Computed values

| Compound | Case | Theory | Remark | ¹⁷O quadrupole coupling constant (C_Q) [MHz] | Electric field gradient asymmetry parameter |
|---|---|---|---|---|---|
| amorphous InGaZnO4 (a-InGaZnO4) | O atom (bonded to 1 In and 2 Ga; 3.09 Å from the defect) at an O vacancy holding one H (charge +1; as H on metal; the missing O was bonded to 3 In and 1 Ga; nearest metals In at 2.1 Å, In at 2.2 Å, Ga at 2.3 Å, In at 2.3 Å and Ga at 3.3 Å) | r²SCAN | such values missed their lab check; a learned potential made the glass | 3.01 | 0.62 |